With r2SCAN+rVV10 with HSE06 band edges, we obtain for Va<sub>Te</sub> in SnGeTe<sub>2</sub> in Pnma (4c position, (x, y, z) = (0.39, 0.25, 0.66)) (remark: further charges may be stable) an ε(0/2+) − E<sub>v</sub> of 0.13 eV and an E<sub>c</sub> − ε(0/2+) of 0.46 eV. Calculations on a (102)-oriented Sr<sub>5</sub>Bi<sub>2</sub>O<sub>2</sub> surface in P4/mmm (top layer half a plane of Sr, then Sr and Sr) with r2SCAN+rVV10 yield an outward relaxation of surface Sr atoms relative to the slab center of -0.31 angstrom. With r2SCAN+rVV10 with HSE06 band edges, we obtain for N<sub>S</sub> in RbNaS in P4/nmm an unpaired electron number in the q = +2 state of 1, an unpaired electron number in the q = +1 state of 2, an unpaired electron number in the q = 0 state of 1 and an unpaired electron number in the q = -1 state of 0.00. Calculations on a neutral N vacancy in delta-TaN in Fm-3m (N-rich) with r2SCAN (remark: Another defect let the crystal relax to a form that is 58 meV per atom lower, so the crystal is unstable at 0 K, and these numbers are for the undistorted form) yield a ΔE<sub>f</sub> of -0.87 eV. Calculations on a (010)-oriented Zr<sub>2</sub>Al<sub>3</sub> surface in Fdd2 (top layer half a plane of Al, then Zr) with r2SCAN yield an electron work function of 3.84 eV. Calculations on the S<sub>O</sub>-Zr<sub>Hf</sub> associate in monoclinic hafnium dioxide in P2<sub>1</sub>/c with HSE06 (remark: S_O–Zr_Hf(+6) has rearranged away from the named sites; S_O–Zr_Hf(+6) may not be converged; S_O(+8) may not be converged) yield an association energy (Fermi level at the host's own trapped hole's level, > 0 is attractive) of -0.83 eV. With r2SCAN, we obtain for a (111)-oriented BaZn<sub>13</sub> surface in Fm-3c (top layer half a plane of Ba, then 3 Zn) an electron work function of 3.36 eV. With r2SCAN, we obtain for a (331)-oriented half-Heusler TaRhSn surface (top layer Ta, then Rh, from the bulk band edges) an E<sub>vac</sub> − E<sub>VBM</sub> of 4.61 eV.